Computed values

At the r2SCAN meta-GGA level, monoclinic La1 N6 Nb1 Ta2 (space group C2/m, No. 12) shows a computed electronic band gap of 0.96 eV.
At the HSE06 hybrid DFT level, LuMnAsTe (space group P4/nmm) shows a computed electronic band gap of 0.00 eV.
According to GW (G₀W₀@r²SCAN), triclinic F15 H2 N1 O1 Rb4 Ti2 (space group P1, No. 1) has a computed electronic band gap of 7.39 eV.
At the r2SCAN meta-GGA level, cubic Ag1 B6 Mn22 (space group Fm-3m, No. 225) shows a computed electronic band gap of 0.00 eV.
At the GW (G₀W₀@r²SCAN) level, double perovskite Ba$_2$ZnMoO$_6$ (start: r²SCAN) shows a computed electronic band gap of 3.83 eV.
According to HSE06 hybrid DFT, hexagonal chromium nitride (space group P-6m2, No. 187) has a computed electronic band gap of 0.00 eV.
At the HSE06 hybrid DFT level, Ba2Tc2O3(PO4)2 (space group R-3m) shows a computed electronic band gap of 2.93 eV.
According to HSE06 hybrid DFT, orthorhombic B1 N2 P1 (space group Pmn2$_1$, No. 31) has a computed electronic band gap of 2.48 eV.
According to r²SCAN+rVV10, Sb4B19O2N17Br5F (space group P1) has a computed electronic band gap of 1.07 eV.
At the HSE06 with spin-orbit coupling level, monoclinic Cd1 Li1 Na1 Se4 Si1 (space group Pc, No. 7) shows a computed electronic band gap of 3.21 eV.
At the r²SCAN+U+rVV10 level, orthorhombic Co1 O4 Sn1 (space group Pbcn, No. 60) shows a computed electronic band gap of 1.37 eV.
According to r2SCAN meta-GGA, tetragonal Fe1 Mn1 N2 (space group I-42d, No. 122) has a computed electronic band gap of 0.00 eV.
According to HSE06 hybrid DFT, rhombohedral barium cyanamide has a computed electronic band gap of 3.27 eV.
At the HSE06 hybrid DFT level, CuMn4SbTe3 (space group Cm) shows a computed electronic band gap of 1.44 eV.
At the HSE06 hybrid DFT level, Na3MoF6 (space group P21/c) shows a computed electronic band gap of 4.39 eV.
At the r2SCAN meta-GGA level, monoclinic Ce3 Hg1 O7 Rb1 (space group C2/m, No. 12) shows a computed electronic band gap of 1.17 eV.
According to HSE06 hybrid DFT, trigonal I4 N4 O2 Zr5 (space group P-3m1, No. 164) has a computed electronic band gap of 1.45 eV.
According to r2SCAN meta-GGA, tetragonal Cu1 O5 Sr4 (space group I-4, No. 82) has a computed electronic band gap of 1.47 eV.
At the HSE06 hybrid DFT level, orthorhombic metaboric acid (space group P2$_1$2$_1$2$_1$, No. 19) shows a computed electronic band gap of 8.97 eV.
According to r²SCANh, orthorhombic Ca1 Hf2 O12 Sr1 Ta4 (space group Pmm2, No. 25) has a computed electronic band gap of 0.29 eV.
According to r²SCAN+rVV10, monoclinic Al1 Bi2 Nd1 (space group P2$_1$/c, No. 14) (remark: 4f levels left out) has a computed electronic band gap of 0.00 eV.
According to HSE06 hybrid DFT, tetragonal Ba1 Ca1 Te6 Tl8 (space group I4/m, No. 87) has a computed electronic band gap of 0.65 eV.
According to r2SCAN meta-GGA, Heusler Co$_2$TiSn has a computed electronic band gap of 0.00 eV.
At the DD-r²SCANH with spin-orbit coupling level, rhombohedral silver orthovanadate (space group R3m, No. 160) shows a computed electronic band gap of 2.44 eV.